DFT results

Within SG4, TiV$_{2}$Ga$_{4}$ intermetallic [I4/mmm] is found to have a formation energy of -0.40 eV per atom.
Sr$_{2}$CaSnSe$_{4}$ (strontium calcium tin selenide) [P2/m] was studied in WC, where its formation energy equals -1.64 eV per atom.
Within PBEsol+D3(BJ), ordered GaP$_{0.4}$Sb$_{0.6}$ [Imm2] (remark: doubtful: it includes the strain energy of another functional's geometry) is found to have a formation energy of -0.14 eV per atom.
Within SevenNet-0 (machine-learned potential), SrNiSiN [P4/nmm] (remark: doubtful: it relaxed to a cell whose proportions differ from the given one's by over 8%) is found to have a formation energy of -0.70 eV per atom.
Pt2ZnB [No. 74] was studied in PBEsol, where its formation energy equals -0.13 eV per atom.
Ge$_{3}$S$_{4}$Se$_{2}$ [P3m1] was studied in LDA (remark: doubtful: it includes the strain energy of another functional's geometry), where its formation energy equals -0.28 eV per atom.
TaZrB4 [P6/mmm] was studied in PBEsol, where its formation energy equals -0.91 eV per atom.
MgPbSnSe$_{3}$ (magnesium lead tin selenide) [P3m1] was studied in PBEsol, where its formation energy equals -0.71 eV per atom.